According to RPBE, S diffusion along the Σ9 (221)[1-10] symmetric tilt grain boundary in fcc Ag (remark: the same calculation in r2SCAN missed its lab check) has a diffusion barrier of the S_AgV_Ag pair along [1-10] of 0.21 eV, a diffusion barrier of the S_AgV_Ag pair along [11-4] of 0.55 eV and a migration activation energy Em of interstitial(cy) S parallel to [1-10] of 0.32 eV.